HSE gives monoclinic BiAg5F8 (C2/m, #12) a computed band-gap energy of 3.3 eV.

r²SCAN predicts that CaIn2O4 (Cmcm) (+1.5% biaxial strain in the (100) plane) has a computed band-gap energy of 2.3 eV. In the lab, unstrained CaIn2O4 (Pnma) shows a band gap of 3.2 eV (powder, approximate, RuO2-loaded photocatalyst).